Simulation summary

Task: estimate the hybrid DFT (HSE06) result for a Si vacancy defect near the (001) Si/Si3N4 interface (3.8 Å into the Si from interface 2, at a site bonded to 4 Si) (remark: one site in one model; one charge is only metastable; a nearby site is lower; a lower state of another sort isn't counted; includes a wider rearrangement of the stack; not converged with the cell's size; this method missed its lab check).
Answer: vertical charge transition level above the Si VBM (charge +2 → +1) -0.23 eV, structural relaxation energy after vertical charging, q = +2 to q = +1 0.09 eV and configuration-coordinate difference ΔQ between the +2 and +1 charge states 1.4 amu^½ Å

Task: estimate the r²SCAN + spin-orbit coupling + Boltzmann transport with a constant mean free path result for Li3Pd (space group #225) (r2SCAN structure) (remark: not checked against measurements).
Answer: Δρ_⊥/ρ_0 (orbital, averaged over three axes, Bλ = 100 T·nm) 1.2 %, Δρ_⊥/ρ_0 (orbital, averaged over three axes, Bλ = 1000 T·nm) 23 %, longitudinal Lorentz-force magnetoresistance Δρ/ρ_0 (three-axis mean, B × mean free path = 100 T nm) 0.33 % and longitudinal Lorentz-force magnetoresistance Δρ/ρ_0 (three-axis mean, B × mean free path = 1000 T nm) 5.0 %

Task: estimate the DFT (r2SCAN) result for a complex of interstitial O and interstitial O in cubic yttrium sesquioxide (space group #206) (charge 0, atom: Y with 7 O at 2.22 to 2.36 Å, 2.2 Å from the defect).
Answer: net Bader charge on Y in the ground state 2.19 e and Δq_Bader(Y) relative to the pristine bulk -0.01 e

Q: What does HSE06+D3(BJ)//r²SCAN+rVV10 give for a single Ti atom adsorbed on clean AlN(10-10) (remark: the same calculation in r2SCAN+rVV10 missed its lab check on metal adatoms; the adatom is metastable, as it's lower once it enters or rearranges the surface)?
A: The adatom adsorption energy, E_ads = E(slab+atom) − E(slab) − E(atom) is -3.547 eV.

Task: estimate the ωB97M-V/SMD//B3LYP-D4 with 12 explicit outer waters result for the aqueous equilibrium [TaO(OH)3(H2O)2] + NO3⁻ + H⁺ ⇌ [Ta(NO3)(OH)4(H2O)] + H2O (ligand, in any protonation state: nitrate) (remark: not checked against measurements, and ωB97M-V/SMD's mean absolute error on binding constants is 1.8 log units).
Answer: log K at 25 °C 2.5 and Δ_rG⦵(25 °C) -14.1 kJ mol⁻¹

Q: What does DFT (LDA) give for Yb-substituted polar orthorhombic ZrO2 with Yb on 12.5% of cation sites and 3.12% of the O sites vacant to compensate it (stress-free, one quasi-random Zr28Yb4O62 cell, lowest unconstrained path found for polarization reversal in 32 formula units) (remark: not checked against measurements)?
A: The polarization switching barrier is 1.6 meV per formula unit.

Q: What does r²SCAN+rVV10 give for an inhibitor layer of 3-hexyne (bound by hexyne → C6H9* + H*) on clean TiSi2(001) with the C54 structure (1.57 nm² cell) (remark: this method missed its lab check on layers' densities and losses; the slab has a lower form)?
A: The coverage at saturation, defined by site exhaustion or by further molecules gaining over 1.9 eV less than the first is 2.6 molecules per nm².

Q: What does PBE0-D3(BJ)//ωB97X-D3(BJ) give for the gas-phase dissociative ionization e⁻ + SiF2ClBr → SiFClBr + F⁺ + 2 e⁻ (remark: not checked against measurements)?
A: The minimum energy thermochemically required for the reaction at 0 K is 23.84 eV.

Task: estimate the CCSD(T)//ωB97X-D3(BJ) result for the gas-phase dissociative ionization e⁻ + MeOH → OCH3⁺ (rearranged) + H + 2 e⁻ (parent molecule: methanol).
Answer: minimum energy thermochemically required for the reaction at 0 K 11.58 eV

Task: estimate the ωB97M-V/SMD//B3LYP-D4 with no outer waters result for Fe(C2H8N2)2(H2O)2³⁺ (aq) (octahedral, doublet, ligand bound by 4 amine N; ligand, in any protonation state: ethylenediamine).
Answer: highest occupied orbital eigenvalue ε_H -11.535 eV, LUMO energy (may be a diffuse state) -0.861 eV, gas-to-solution transfer energy (continuum solvent model) -1779.6 kJ mol⁻¹ and μ (center-of-mass origin) 4.74 D

Task: estimate the r²SCAN+rVV10 on rescaled PBEsol geometries result for the (6 -1 1) free surface of ruthenium monoaluminide (RuAl) (space group #221) (unreconstructed, vicinal to Al-ended (100), lowest-energy edge termination in PBEsol at midway chemical potentials, whose least coordinated atom is Al with 6 neighbours, stoichiometric) (remark: not checked against measurements).
Answer: surface energy per unit area (chemical potentials midway between the pure elements' limits) 1.91 J/m^2

Task: estimate the optB88-vdW//rev-vdW-DF2 result for an adlayer of acac on Rh(111) (1.57 nm² cell, acac: acetylacetonate) (remark: not checked against measurements; lies above a mixture of thinner and denser layers in rev-vdW-DF2).
Answer: mean energy of formation per adspecies at a surface density of 3.8 nm⁻², relative to CH4(g), H2O(g) and H2(g) 4.62 eV

Q: What does PBEsol + defect scattering theory give for Si on the Zr site in zirconium disilicide (ZrSi2) (space group #63) (remark: not checked against measurements)?
A: The average residual resistivity per at.% over crystal directions, dilute limit is 19.0 μΩ cm per at.%.

Task: estimate the harmonic transition-state theory on rev-vdW-DF2 result for the dissociation step *CHNH2 → *NH2 + *CH on the (111) facet of Ir (remark: this method missed its lab check on barriers).
Answer: log10(k_f/s⁻¹) at 200 °C 3.2, log10(k_f/s⁻¹) at 300 °C 5.1, log10(k_f/s⁻¹) at 400 °C 6.5 and lg(k_rev/s⁻¹) at 300 °C, site-normalised, unit coverages 1.7

Q: What does DFT (PBEsol) give for carbon substituted for silicon at the (103)[010] symmetrical tilt grain boundary in C11b-structured WSi2 (one solute atom per 1.00 nm²) (remark: not checked against measurements; the solute relaxes over 1 Å off that site)?
A: The impurity segregation energy at the most favourable site with respect to a substitutional lattice site in bulk WSi2 (negative = exothermic) is -0.90 eV.

Q: What does PBEsol ΔSCF on r²SCAN geometries give for Rh incorporated on the Si sublattice in zinc-blende SiGe (an ordered alloy, charge -1, atom: Ge with 3 Si at 2.33 to 2.41 Å and 1 Rh at 2.36 Å, 2.4 Å from the defect) (remark: such values missed their lab check; metastable, as the same atoms form a lower defect; one k-point can split like atoms by about 0.3 eV)?
A: The Ge 2p XPS chemical shift relative to the defect-free host is -0.89 eV.

Task: estimate the HSE06 + transition-state theory with a kT/h prefactor result for a Ge•(Si₂Ge) dangling bond near the relaxed Si0.75Ge0.25(001)/SiO2 boundary (0.9 Å into the Si0.75Ge0.25 from interface 1, total charge +1, reaction: Ge-H + H in a bond of the channel → bare Ge + H2) (remark: one path at one site in one model; this method missed its lab check).
Answer: log10 of the ZPE-corrected forward rate constant in s⁻¹ at 125 °C 0.6, log10 of the ZPE-corrected forward rate constant in s⁻¹ at 400 °C 5.8, log10 k_−1 (k_−1 in s⁻¹, reverse step, ZPE-corrected) at 125 °C 8.9 and log10 k_−1 (k_−1 in s⁻¹, reverse step, ZPE-corrected) at 400 °C 10.8

Task: estimate the DFT (r2SCAN) result for an In atom (neighbours O at 2.14, 2.20, 2.23 and 2.39 Å; nearest metal Zn at 3.21 Å; 1.85 Å from the defect) with the most spin in its sphere at an O vacancy (charge +1; the missing O was bonded to 1 In, 1 Ga and 1 Zn; nearest metals In at 1.9 Å, Zn at 2.3 Å, Ga at 2.6 Å, In at 3.0 Å and In at 3.2 Å) in a-In–Ga–Zn–O with cation ratio In:Ga:Zn = 2:3:1 (remark: not checked against measurements; a learned potential made the glass; this method's Ga and In couplings were 30 to 70% too small in two measured radicals; the isotropic part lacks core polarization; this form is never the stable one in HSE06).
Answer: ¹¹⁵In isotropic hyperfine coupling constant 6663 MHz, ¹¹⁵In hyperfine interaction along the principal axis of weakest coupling 6568 MHz, ¹¹⁵In A-tensor principal value (middle by absolute value) 6569 MHz and ¹¹⁵In hyperfine coupling tensor principal component (largest in magnitude) 6852 MHz

Task: estimate the DFT (r2SCAN) result for wurtzite AlN with Sc on 16.7% of the cation sites ((0001) film at 0% biaxial strain, one quasi-random Al40Sc8N48 cell, single domain) (remark: not checked against measurements).
Answer: piezoelectric modulus e33 1.93 C/m2, piezoelectric modulus e31 -0.66 C/m2, piezoelectric modulus e15 -0.27 C/m2 and piezoelectric stress constant e31,f of a clamped thin film -1.49 C/m2

Q: What does r²SCAN+rVV10 give for bis(ethylbenzene)molybdenum adsorbed on a full inhibitor layer of ethanol (bound by EtOH → C2H5O* + ½ H2; 6.7 per nm²) on bare TiN(100) slab (1.78 nm² cell) (remark: its electronic state is in doubt)?
A: The shortest H(molecule)–H(inhibitor) distance is 2.17 angstrom, the height of the precursor Mo atom above the topmost heavy atom of the undisturbed layer is 3.9 angstrom and the Q_Bader(adsorbate) is 0.10 e.

Q: What does r²SCAN ΔSCF on r²SCAN+rVV10 geometries give for a C atom (in C4H11O2Si; bonded to 3 H and O) of the adsorbed product of the step O-Si(nPr)(OMe)2* + H2O → O-Si(nPr)(OH)(OMe)* + MeOH (earlier: Si(nPr)(OMe)3 binds at O-H and loses OMe as MeOH) on α-cristobalite SiO2(101) surface with 4.9 single silanol groups per nm² (coverage 0.61 per nm²) (remark: not checked against measurements; the product may have lower forms)?
A: The core-level C 1s binding-energy shift (relative to C bonded to 3 H and O in gaseous Si(nPr)(OMe)3) is -0.21 eV, the initial-state part of the C 1s shift (relative to C bonded to 3 H and O in gaseous Si(nPr)(OMe)3) is 0.47 eV and the final-state (screening) part of the C 1s shift (relative to C bonded to 3 H and O in gaseous Si(nPr)(OMe)3) is -0.68 eV.

Task: estimate the r²SCAN on r²SCAN+rVV10 geometries result for an Sc_Al–V_N pair at the 180° domain wall lying in the (21-30) plane of wurtzite AlN (an IDB* with a kink every 2½ cells, whose step moves those kinks, charge +1, defect at (0.333, 0.667, 0) and (-0.333, 0.333, 0) of the non-polar parent's cell, one defect per 82 Å² of wall) (remark: not checked against measurements).
Answer: activation energy for motion of an equal area of pristine domain wall 1.027 eV

Q: What does ωB97M-V/C-PCM//B3LYP-D4 give for the aqueous cleavage of the Si-O bond of Si(OH)2-O in the ring Si(OH)2O(SiH2O) (a cluster model of strained SiO2) by water (helped by H3PO4) (3 further explicit waters, etchant at 1 mol/L, associative path) (remark: this method missed its lab check; the change with temperature is unreliable)?
A: The decadic logarithm of the Eyring–Polanyi rate per bond in s⁻¹ at 80 °C with etchant at 1 mol dm⁻³ is 6.8 and the decadic logarithm of the Eyring–Polanyi rate per bond in s⁻¹ at 160 °C with etchant at 1 mol dm⁻³ is 6.0.

Q: What does ωB97M-V//ωB97X-D3(BJ) give for the gas-phase dissociative electron attachment e⁻ + SiH(NHtBu) → SiH⁻ + NHtBu (remark: not checked against measurements)?
A: The minimum energy thermochemically required for the reaction at 0 K is 3.25 eV.